First-principles data

Crystal  Space group  Functional  Formation enthalpy [eV atom⁻¹]
Sr3Pt2Bi3  Cmcm  r²SCAN+rVV10  -0.9
Y2I3  C2/m  r²SCAN+rVV10  -1.3
Ir5PdAl6  Cmmm  r2SCAN  -1.0
tetragonal Nb5Ge3  -  r2SCAN  -0.6